DFT results

DFT-HSE06 predicts that the (10-10) facet of beta-NaCaAlF6 (F termination above F, F and Na, from the bulk band edges) has an ionization potential of 11.10 eV.

DFT-r2SCAN predicts that the (101) surface of UFe8Al4 [I4/mmm] (ending in Fe over Al) has a work function of 4.39 eV.